Crystal & Space group & System & Theory & Remark & Result \\
\hline
CaMg$_{2}$Ga$_{2}$ & I4/mmm, #139 & - & HSE12s & without LO-TO splitting & highest phonon wavenumber at q = 0 (without LO–TO splitting) 263 cm^-1 \\
SrLa$_{2}$S$_{2}$H$_{4}$ & I4/mmm, #139 & - & DFT (r2SCAN) & - & enthalpy of formation -1.4 eV/atom \\
TaCo$_{2}$B$_{2}$ & I4/mmm, #139 & - & HSE03 & - & computed band-gap energy 0.0 eV \\
monoclinic ordered TiS$_{0.5}$Se$_{0.5}$Te & Pm, monoclinic & - & rVV10 & - & enthalpy of formation -1.0 eV/atom \\
CuSn$_{2}$GaO$_{4}$ & C2/m, #12 & uniaxial strain ε = +3% along [001] & DFT (PBEsol) & without LO-TO splitting & highest phonon wavenumber at q = 0 (without LO–TO splitting) 629 cm^-1 \\
TiTa$_{2}$Nb$_{3}$ & P4/mmm, #123 & - & CHGNet 0.3.0 (machine-learned potential) & - & average volume per atom 18 Å^3/atom \\
LuTi2TaO8 & I-4m2 & - & mTASK & - & electron band mass 1.01 mₑ \\
BaCu$_{2}$GeSe$_{4}$ & I222, #23 & under biaxial strain of +1.5% in the (001) plane & DFT (r2SCAN) & - & average volume per atom 27 Å^3/atom \\
RbSrCO3F & P-6m2 & +2% biaxial strain in the (10-10) plane & r2SCAN+D3(BJ)-ATM & - & ΔE vs. the undeformed cell 3.987 meV atom⁻¹; mean biaxial stress (tension positive) 1.849 GPa \\
Hg$_{3}$Zn$_{2}$Al & Cmmm, #65 & - & DFT (PBEsol) & - & average volume per atom 19 Å^3/atom \\
Ca$_{2}$GeO$_{4}$ & Pbam, #55 & keeping the Ca$_{2}$SnO$_{4}$ lattice & HSE06+BSE & - & refractive index at 589 nm including excitonic effects 2.023 \\
Ga5Al2P3Sb4 & R3m & - & PET-OMAD-S (machine-learned potential) & - & VRH shear modulus G 30.36 GPa; VRH-averaged elastic modulus E 77.83 GPa; elastic tensor component C$_{11}$ 103.5 GPa; elastic tensor component C$_{12}$ 39.40 GPa; elastic tensor component C$_{13}$ 32.78 GPa; elastic tensor component C$_{33}$ 118.2 GPa \\
Rb$_{2}$CuF$_{5}$ & P4/mmm, #123 & - & DFT (r2SCAN) & not the ground state & maximum spin magnetic moment on a single atom 1.221 μB \\
LiZn$_{2}$AlSe$_{4}$ & I$\bar{4}$, #82 & - & DFT (PBEsol) & - & static k value 9 \\
BaClBr & Pnma, #62 & - & DFT (PBEsol) & - & average volume per atom 32 Å^3/atom \\
TaRuCoZn & F$\bar{4}$3m, #216 & - & HISS & doubtful & computed E$_{g}$^dir 0.567 eV \\